{"formula": "orthorhombic Ge2N2O", "sg": "Cmc2_1, orthorhombic", "case": "-2% uniaxial strain along [010]", "xc": "GGA-PBEsol", "remark": "without LO-TO splitting", "highest-frequency Γ mode without LO–TO splitting [cm-1]": 880}
{"formula": "trigonal InGa2As2Sb", "sg": "P3m1, trigonal", "xc": "GGA-PBEsol", "remark": "without LO-TO splitting", "highest-frequency Γ mode without LO–TO splitting [cm-1]": 258}
{"formula": "cubic InCuPdHf", "sg": "F-43m, cubic", "xc": "GGA-PBEsol", "remark": "without LO-TO splitting", "highest-frequency Γ mode without LO–TO splitting [cm-1]": 163}
{"formula": "orthorhombic CTe2", "sg": "Cmce, orthorhombic", "xc": "r2SCAN+D3(BJ)", "remark": "without LO-TO splitting", "highest-frequency Γ mode without LO–TO splitting [cm-1]": 1101}
{"formula": "CuNi2Sn", "sg": "P4/mmm", "xc": "PET-OMat-S (machine-learned potential)", "remark": "without LO-TO splitting", "highest-frequency Γ mode without LO–TO splitting [cm-1]": 234}
{"formula": "FePdAl2", "sg": "P4/mmm", "case": "on the lattice of FeNiAl2", "xc": "HSE", "remark": "without LO-TO splitting", "highest-frequency Γ mode without LO–TO splitting [cm-1]": 523}
{"formula": "SrCuF4", "sg": "I41/a", "xc": "SevenNet-l3i5 (machine-learned potential)", "remark": "without LO-TO splitting", "highest-frequency Γ mode without LO–TO splitting [cm-1]": 460}
{"formula": "tetragonal PbCaTe2", "sg": "P4/mmm, tetragonal", "xc": "MACE-MPA-0 (machine-learned potential)", "remark": "without LO-TO splitting", "highest-frequency Γ mode without LO–TO splitting [cm-1]": 122}
{"formula": "InPbIO6", "sg": "P312", "xc": "MACE-MPA-0 (machine-learned potential)", "remark": "without LO-TO splitting", "highest-frequency Γ mode without LO–TO splitting [cm-1]": 630}
{"formula": "KLaSSe", "sg": "R3m", "xc": "GGA-PBEsol", "remark": "without LO-TO splitting", "highest-frequency Γ mode without LO–TO splitting [cm-1]": 216}
{"formula": "orthorhombic AgK3H4", "sg": "Imm2, orthorhombic", "xc": "PET-OMat-S (machine-learned potential)", "remark": "without LO-TO splitting", "highest-frequency Γ mode without LO–TO splitting [cm-1]": 1347}
{"formula": "orthorhombic NiOBr", "sg": "Pmmn, orthorhombic", "xc": "rVV10", "remark": "without LO-TO splitting", "highest-frequency Γ mode without LO–TO splitting [cm-1]": 608}
{"formula": "rhombohedral Ga7P4As3", "sg": "R3m, rhombohedral", "xc": "MACE-MPA-0 (machine-learned potential)", "remark": "without LO-TO splitting", "highest-frequency Γ mode without LO–TO splitting [cm-1]": 357}
{"formula": "tetragonal Zn4SnSeTe4", "sg": "I4/mmm, tetragonal", "xc": "PET-MAD-S 1.6 (machine-learned potential)", "remark": "without LO-TO splitting", "highest-frequency Γ mode without LO–TO splitting [cm-1]": 132}
{"formula": "In4PAsBiSb", "sg": "Pm", "xc": "PET-MAD-S 1.6 (machine-learned potential)", "remark": "without LO-TO splitting", "highest-frequency Γ mode without LO–TO splitting [cm-1]": 298}
{"formula": "AlB2-type VB2", "sg": "P6/mmm", "case": "-2.4% biaxial strain in the (0001) plane", "xc": "GGA-PBEsol", "remark": "without LO-TO splitting", "highest-frequency Γ mode without LO–TO splitting [cm-1]": 1039}